r2SCAN+rVV10 run on AgTi2TaS6 (P3m1) finished: magnetic moment = 0.00 μB per atom
DFT (PBE) run on CuAu-type PdCd finished: magnetic moment = 0.00 μB per atom
r2SCAN+rVV10 run on CaAl2Si2 (P-3m1) finished: magnetic moment = 0.00 μB per atom
r2SCAN+rVV10 run on EuSn2Sb2 (P-3m1) (remark: the magnetic order is undecided) finished: magnetic moment = 0.00 μB per atom
DFT (PBE) run on antiperovskite Ca3AuN finished: magnetic moment = 0.00 μB per atom
r2SCAN+rVV10 run on RbYO2 (R-3m) finished: magnetic moment = 0.00 μB per atom
DFT (PBE) run on BaPd (Cmcm) finished: magnetic moment = 0.00 μB per atom
r2SCAN+rVV10 run on La3C4Cl (Immm) finished: magnetic moment = 0.00 μB per atom
DFT (r2SCAN) run on cupric sulfide (P63mc) finished: magnetic moment = 0.00 μB per atom
DFT (r2SCAN) run on Li2Hf5(CN2)2N6 (P-3m1) finished: magnetic moment = 0.00 μB per atom
r2SCAN+rVV10 run on NaThPb4 (P4/mmm) finished: magnetic moment = 0.00 μB per atom
DFT (r2SCAN) run on ZrAu2 (I4/mmm) (remark: the magnetic order is undecided) finished: magnetic moment = 0.00 μB per atom
DFT (r2SCAN) run on MgNi6Sb (Fm-3m) finished: magnetic moment = 0.15 μB per atom
DFT (r2SCAN) run on BaSrSi2O6 (P21) finished: magnetic moment = 0.00 μB per atom
optB86b-vdW run on BaBi2O6 (P-31m) finished: magnetic moment = 0.00 μB per atom
DFT (PBEsol) run on ZrIrZn (Pnma) finished: magnetic moment = 0.00 μB per atom